Simulation summary

| crystal | space group | system | method | work function [eV] |
|---|---|---|---|---|
| double perovskite OsCoSr2O6 | I4/m, #87 | (100)-oriented surface, 8.2-Å-thick slab | r2SCAN+rVV10 | 4.63 |
| ZnLaSi | I41md, #109 | (110)-oriented surface, 4.5-Å-thick slab | AM05 | 2.68 |
| Zn2Y3Si4 | C2/m, #12 | (110)-oriented surface, 11.3-Å-thick slab | optB88-vdW | 3.87 |
| FeNb8 | Fmmm, #69 | (001)-oriented surface, 13.6-Å-thick slab | hybrid DFT (HSE06) | 4.75 |
| Mo6Nb | R-3m, #166 | (0001)-oriented surface, 12.7-Å-thick slab | DFT (LDA) | 3.82 |
| GaZn2Y3 | - | (110) film, thickness of about 8 Å, with substitution of the outermost Ga by Sn | DFT (LDA) | 3.98 |
| Cr5V4 | I4/mmm, #139 | (110)-oriented surface, 12.2-Å-thick slab | hybrid DFT (HSE06) | 4.94 |
| Pd2Pt3 | - | (110) film, ≈8-Å-thick layer, film plane {100} in the underlying cubic frame | DFT (LDA) | 5.73 |